We ran GGA-PBEsol on hexagonal Ta3IrGa5 in P-62m, #189 and found that its density of states within about 0.2 eV of the Fermi level is 0.685 states/eV per atom.